crystal  space group  theory  volume [Å³/atom]
cubic Y₂PtAg  Fm3̄m, no. 225  r2SCAN  22